DFT results

| Formula | Space group | Case | Method | Remark | Surface formation energy [J/m2] | measured |
|---|---|---|---|---|---|---|
| Sc$_3$Ga$_2$N$_5$(110) slab | I4/mmm, #139 | film 6.6 angstroms in thickness | PET-OMat-S (machine-learned potential) | - | 0.95 | - |
| Co$_2$NiSi$_6$(100) slab | Immm, #71 | film 3.8 angstroms in thickness | PBE | - | 1.51 | - |
| fcc Ag(001) slab | - | film 6.1 angstroms in thickness | PBEsol | - | 1.13 | Ag (Fm-3m): mean surface energy 1.1 J/m² |
| Sc$_3$GaN$_4$(100) slab | I4/mmm, #139 | film 6.7 angstroms in thickness | PET-OMat-S (machine-learned potential) | - | 1.02 | - |
| NbWMo(11$\bar{2}$0) slab | P3m1, #156 | film 6.7 angstroms in thickness | PBEsol | - | 3.18 | - |
| SnSiO$_4$(100) slab | Pmn2$_1$, #31 | film 4.5 angstroms in thickness | RPBE | doubtful: it includes the strain energy of another functional's geometry | 1.22 | - |
| LiPbOI(010) slab | C2/m, #12 | film 6.1 angstroms in thickness | MACE-MPA-0 (machine-learned potential) | - | 0.23 | - |
| HfZrN$_2$(110) slab | P4/mmm, #123 | film 9.0 angstroms in thickness | PBEsol | - | 1.74 | - |
| In$_3$Ga$_2$PAs$_4$(100) slab | Imm2, #44 | film 4.2 angstroms in thickness | PET-OMAD-S (machine-learned potential) | - | 0.50 | - |
| anti-CdCl2-type Cs$_2$O(11$\bar{2}$0) slab | R$\bar{3}$m, #166 | film 18.6 angstroms in thickness | BLYP | - | 0.20 | - |
| MgGeO$_3$(100) slab | C2/m, #12 | film 11.6 angstroms in thickness | rigid-ion Morse (force field) | - | 1.16 | - |
| PtSn4-type IrSn$_4$(001) slab | - | film 12.6 angstroms in thickness | r2SCAN+SOC | doubtful: it includes the strain energy of another functional's geometry | 0.96 | - |
| Cd$_2$ZnS$_3$(11$\bar{2}$0) slab | P3m1, #156 | film 4.1 angstroms in thickness | PBE+D3(BJ) | doubtful: it includes the strain energy of another functional's geometry | 0.46 | - |
| Li$_3$PS$_4$(100) slab | I$\bar{4}$2m, #121 | film 11.1 angstroms in thickness | PBEsol | - | 0.49 | - |
| LiAg$_2$Cd(110) slab | P4/mmm, #123 | film 9.1 angstroms in thickness | PBEsol | - | 0.77 | - |
| LaYO$_3$(11$\bar{2}$0) slab | P3m1, #156 | film 7.6 angstroms in thickness | MACE-MPA-0 (machine-learned potential) | - | 1.06 | - |